compound  symmetry  case  measured  theory  result
VAlCa2O6  P2_1/c  -  -  r2SCAN+U  bulk modulus 198 GPa
ZnAs2Cl2  R-3m  -  -  r2SCAN+D4  shear modulus 14 GPa; Young's modulus 36 GPa
Sc2O3  C2/m  -  -  PBE0  magnetic moment 0.0 μB per atom
HgIn6Te4  P-1  (11-2) surface  -  r2SCAN+rVV10  surface energy 0.4 J/m²
PoS2  P-3m1  -  -  G0W0@r2SCAN (with r2SCAN's spin-orbit coupling added)  calculated least direct gap by G0W0 with spin-orbit coupling 0.38 eV; calculated excess of the least direct gap over the band gap by G0W0 with spin-orbit coupling 0.07 eV
Bi2Mg3  I-42d  -  Bi2Mg3 (amorphous): band gap = 0.15 eV (film)  HSE06  calculated band gap 0.9 eV
CaGeP2S6  P1  -  -  r2SCAN, static, by perturbation theory  powder-averaged static d 13.26 pm/V; largest static d for like polarisations 30.92 pm/V
Nb4Ti4Pb3Ba4O24  P-3m1  -  -  r2SCAN  volume 14 Å³ per atom
CoZn2S3  I-4m2  -  -  r2SCAN+rVV10  magnetic moment 0.0 μB per atom
orthorhombic TiGdO3(3 0 1)  -  -  -  r2SCAN  surface energy 1.5 J/m²
TiCuO3  P-1  gap: G0W0, wavelength: 193, period: 100, width: 30, height: 150  -  Meep, on r2SCAN+U with the gap of VASP's G0W0@r2SCAN  wire-grid extinction ratio at 193 nm 27.9 dB; wire-grid transmittance at 193 nm 31 %
Al3Co2Mn5V2(11-20)  P-3m1  -  -  r2SCAN  work function 4.6 eV
Ta4SrNa3O12  Im-3  -  -  G0W0@r2SCAN  narrowing of the bands at the Fermi level by G0W0 from r2SCAN 0.00 %; occupied bandwidth by G0W0 from r2SCAN 0.46 eV; quasiparticle weight Z at the Fermi level by G0W0 from r2SCAN 0.66
SnCdCs2Te4(0 1 2)  Fddd  -  -  r2SCAN+rVV10  surface energy 0.2 J/m²
PtSrH3  C2/c  -  -  r2SCAN+rVV10  formation energy -0.7 eV per atom
BiTe4I  P3m1  temperature: 600, bands: hse06, carriers: holes, doping: 19  -  AMSET without the carriers' screening of phonons (r2SCAN's bands fitted to HSE06's, with spin-orbit coupling)  mobility of holes at 600 K by AMSET 5 cm²/(V s); mobility of holes at 600 K by AMSET along the second-best axis 6 cm²/(V s); share of polar phonons in the pure crystal's scattering of holes at 600 K 87 %; rate at which polar phonons scatter holes in the pure crystal at 600 K 291.9 per ps; mobility with 10¹⁹ holes per cm³ at 600 K by AMSET 4 cm²/(V s); conductivity with 10¹⁹ holes per cm³ at 600 K by AMSET 9 S/cm